First-principles data

At the LAK + Landauer transport level, N at the Σ3(111)[1$\bar{1}$0] symmetric tilt CTB of fcc Rh (interstitially segregated, 5.33 solute atoms per square nanometre) (remark: the same calculation in r2SCAN missed its lab check on pure metals' clean boundaries; the solute hardly binds there; the solute's site lies off the boundary plane; may not be converged) shows an additional specific resistance due to the solute of 0.246 fΩ m², an area-normalized resistance of 0.313 fΩ m², a mean electron reflection probability of 41.1 % and a Landauer–Büttiker conductance per unit area of 1.314 ×10¹⁵ S/m².